HSE12 predicts that a two-dimensional structure of ordered GeSe$_{0.5}$Te$_{0.5}$ (space group Pmc2$_{1}$) (2L) (remark: doubtful: the cells may differ in a second way, such as a distortion that only some of them made, so their differences needn't come from the stated change) has a calculated band gap of 1.0 eV. Measurements on bulk Sc2Se3 (Fddd) find a band gap of 2.13 eV. r2SCAN meta-GGA gives scandium sesquiselenide(100) surface (space group P2$_{1}$/m) (13.0-Å-thick slab) a calculated band gap of 1.2 eV.